Simulation summary

PBEsol on HSE06 geometries run on wurtzite AlN, Ca_Al-S_N pair, charge +1, spin 1/2, about Cs symmetry, nucleus: Al with 4 N at 1.85 to 1.97 Å, 1.97 Å from the atom with the most spin finished: aluminum-27 nuclear quadrupole coupling eQV_zz/h = 9.33 MHz, local spin population from Voronoi analysis = 0.001 electrons
r2SCAN on HSE06 geometries run on θ-Al2O3 (C2/m), Hf on Al's site next to a vacancy of Al, charge 0, spin 1, on the Al site with 4 O at a mean 1.77 Å and the Al site with 4 O at a mean 1.77 Å, about Cs symmetry, nucleus: Al with 4 O at 1.75 to 1.79 Å, 3.19 Å from the atom with the most spin, mean of 2 alike (remark: the ground state is unsure) finished: aluminum-27 nuclear quadrupole coupling eQV_zz/h = 5.30 MHz, local spin population from Voronoi analysis = -0.001 electrons